According to r2SCAN+rVV10 with HSE06 band edges, Be replacing Mo in 3R-MoS2 (at the chemical-potential limit giving the lowest formation energy, Δμ(Be) = -2.47 eV, Δμ(Mo) = -2.97 eV (elemental references)) (remark: a lower state may be missing; not checked against measurements) has an energy of formation for net charge -1 with the electron chemical potential at the VBM of 4.73 eV, an energy of formation for net charge -2 with the electron chemical potential at the VBM of 5.66 eV and a defect formation energy E^f for a mid-gap Fermi level of 4.01 eV.
According to ωB97M-V//r2SCAN+rVV10, the ligand transfer O* + COF2 → O-COF* + F*, which hands F to a top Al atom (originally bonded to 3 O) on bare amorphous Al2O3 (1.11 nm² cell) (remark: not checked against measurements; a higher saddle may lie on the way; one patch of a glass that a learned potential made; the saddle covers only a later part of the step) has an activation barrier relative to the adsorbed state of 0.36 eV and a transition-state energy relative to the separated reactants of -1.06 eV.